Simulation summary

## RbZnNpTe3 (space group Cmcm)
r2SCAN+rVV10 results
average partial charge on rubidium by Bader partitioning: 0.80 e
average partial charge on zinc by Bader partitioning: 0.52 e
average partial charge on neptunium by Bader partitioning: 1.66 e
average partial charge on tellurium by Bader partitioning: -0.99 e

## monoclinic Cl6CoIrRb (space group C2)
r2SCAN+U+rVV10 results
average partial charge on rubidium by Bader partitioning: 0.89 e
average partial charge on cobalt by Bader partitioning: 1.27 e
average partial charge on iridium by Bader partitioning: 1.07 e
average partial charge on chlorine by Bader partitioning: -0.54 e

## monoclinic AgGa2Sr2 (space group C2/m)
r2SCAN meta-GGA results
average partial charge on strontium by Bader partitioning: 1.33 e
average partial charge on silver by Bader partitioning: -0.81 e
average partial charge on gallium by Bader partitioning: -0.92 e

## triclinic C6H12MgO14P2 (space group P-1)
r2SCAN+rVV10 results
average partial charge on magnesium by Bader partitioning: 1.79 e
average partial charge on hydrogen by Bader partitioning: 0.47 e
average partial charge on carbon by Bader partitioning: 0.72 e
average partial charge on phosphorus by Bader partitioning: 3.87 e
average partial charge on oxygen by Bader partitioning: -1.40 e

## SrPdBi (space group I41md)
r2SCAN+rVV10 results
average partial charge on strontium by Bader partitioning: 1.43 e
average partial charge on palladium by Bader partitioning: -0.82 e
average partial charge on bismuth by Bader partitioning: -0.61 e

## monoclinic CoRh3Sb4 (space group Pm)
r2SCAN meta-GGA results
average partial charge on cobalt by Bader partitioning: -0.04 e
average partial charge on rhodium by Bader partitioning: -0.51 e
average partial charge on antimony by Bader partitioning: 0.40 e

## Ag4InBi (space group F-43m)
r2SCAN meta-GGA results
average partial charge on silver by Bader partitioning: -0.12 e
average partial charge on indium by Bader partitioning: 0.36 e
average partial charge on bismuth by Bader partitioning: 0.13 e

## Sr2Ga2Al (space group C2/m)
r2SCAN meta-GGA results
average partial charge on strontium by Bader partitioning: 1.29 e
average partial charge on gallium by Bader partitioning: -1.39 e
average partial charge on aluminum by Bader partitioning: 0.20 e

## C5NCl5 (space group Pc)
r2SCAN+rVV10 results
average partial charge on carbon by Bader partitioning: 0.42 e
average partial charge on nitrogen by Bader partitioning: -1.29 e
average partial charge on chlorine by Bader partitioning: -0.16 e

## trigonal Au3Ca2Mg (space group P-3m1)
r2SCAN meta-GGA results
average partial charge on calcium by Bader partitioning: 1.40 e
average partial charge on magnesium by Bader partitioning: 1.53 e
average partial charge on gold by Bader partitioning: -1.44 e

## Ba3Sr2Cu (space group C2/m)
r2SCAN meta-GGA results
average partial charge on barium by Bader partitioning: 0.72 e
average partial charge on strontium by Bader partitioning: -0.31 e
average partial charge on copper by Bader partitioning: -1.54 e

## monoclinic C11H14Cl3NO6 (space group P2_1)
r2SCAN+rVV10 results
average partial charge on carbon by Bader partitioning: 0.65 e
average partial charge on hydrogen by Bader partitioning: 0.10 e
average partial charge on oxygen by Bader partitioning: -1.16 e
average partial charge on nitrogen by Bader partitioning: -1.18 e
average partial charge on chlorine by Bader partitioning: -0.14 e

## monoclinic AuGa2Zn5 (space group Cm)
r2SCAN meta-GGA results
average partial charge on gold by Bader partitioning: -0.86 e
average partial charge on zinc by Bader partitioning: 0.15 e
average partial charge on gallium by Bader partitioning: 0.07 e

## Mg5AgIn2Ga2 (space group P4/mbm)
r2SCAN meta-GGA results
average partial charge on magnesium by Bader partitioning: 1.46 e
average partial charge on silver by Bader partitioning: -2.32 e
average partial charge on indium by Bader partitioning: -0.59 e
average partial charge on gallium by Bader partitioning: -1.90 e

## orthorhombic CSeTi3 (space group Cmcm)
r2SCAN meta-GGA results
average partial charge on titanium by Bader partitioning: 1.26 e
average partial charge on carbon by Bader partitioning: -2.17 e
average partial charge on selenium by Bader partitioning: -1.60 e

## monoclinic F3H6InN2 (space group C2/m)
r2SCAN+rVV10 results
average partial charge on indium by Bader partitioning: 2.07 e
average partial charge on nitrogen by Bader partitioning: -1.23 e
average partial charge on hydrogen by Bader partitioning: 0.46 e
average partial charge on fluorine by Bader partitioning: -0.80 e